DFT results

With CAM-B3LYP, we obtain for KCs3I4 (Cmmm) (on the lattice of KTl3I4) a calculated smallest direct gap of 7.623 eV.
With DFT-PBEsol, we obtain for V2TiHfSi4 (Pmmm) a density of states within about 0.2 eV of the Fermi level of 0.654 states/eV per atom.